Simulation summary

| compound | system | method | length of the forming H–C bond [angstrom] | Mayer bond order of the incipient H···C bond |
|---|---|---|---|---|
| transition state for the gas-phase protolysis reaction In(CH₃)₃ + HCOOH → In(HCOO)(CH₃)₂ + CH₄ | along the singlet reaction coordinate | ωB97X-D3(BJ) | 1.47 | 0.42 |